First-principles data

PBEsol gives a (010)-oriented surface of hydrophilite (calcium chloride) (d$_{slab}$ = 6.5 Å) (remark: doubtful: it includes the strain energy of another functional's geometry) a surface energy of 0.28 J/m².